Calculations on an As vacancy with added F near the interface of Al2O3 on cation-terminated In0.5Ga0.5As(001) (2.0 Å into the In0.5Ga0.5As from interface 1, its upper cation-terminated (001) face against Al2O3) with HSE06 hybrid DFT (remark: one site in one model; shallow levels aren't counted) yield a thermodynamically stable charge state for EF at the In0.5Ga0.5As valence band maximum of 2 e and a stable defect charge state at EF = EC of In0.5Ga0.5As of 0.00 e.